Computed values

Pb2HfTiO6 [P4mm], neutral Ti vacancy, 40-atom cell
functional: hybrid DFT (HSE06)
calculated largest energy gap near the Fermi level: 2.384 eV
calculated energy separation between the highest filled and lowest empty states: 1.099 eV
total magnetization of the cell: 2 μ_B
maximum spin magnetic moment on a single atom: 0.619 μ_B

CuAlSe2 [Amm2], sheet, 1 layer
functional: DFT-PBE
remark: doubtful
E_vac − E_F: 4.25 eV

ordered PbTe0.5Se0.5 [P4/mmm, No. 123]
functional: GFN1-xTB (tight binding)
remark: doubtful: the cell and its end members may not have kept one structure
mixing enthalpy with respect to Fm-3m PbSe and Fm-3m PbTe: 39.53 meV atom⁻¹

ordered Ga0.6Al0.4As(11-20) [R3m, No. 160], slab thickness = 6.1 Å
functional: PBE+D3(BJ)
E_vac − E_CBM: 4.70 eV

Pd5InP [P4/mmm], Se substituting for P, 1 in 4
functional: DFT-PBEsol
substitutional energy: 1.58 eV

BaSn5, slab cut parallel to the (11-20) plane, ~8 Å thick, outermost Sn replaced by Pb
functional: DFT-PBEsol
E_vac − E_F: 3.69 eV

rock-salt strontium selenide [Fm-3m, No. 225]
functional: DFT (LDA)
orientationally averaged effective hole mass (harmonic average): 0.378 m₀

2H-WTe2 [P63/mmc]
functional: revTPSS
electron effective mass: 0.42 m₀

CaO5Ti2 [Pmmn, No. 59]
functional: HSEsol
calculated band-gap energy: 4.74 eV

CaCuP [P6_3/mmc, No. 194], S atom occupying a P lattice site (S_{P}), 1/8 substitution
functional: DFT (r2SCAN)
density of states within about 0.4 eV of the Fermi energy: 0.295 states/eV per atom

MoS4Sn [Cm, No. 8]
functional: PBE+D3(BJ)
formation energy from the elements: -0.45 eV per atom

neighborite (sodium magnesium fluoride), (001) surface, slab thickness = 10.7 Å
functional: DFT-PBEsol
IP: 7.98 eV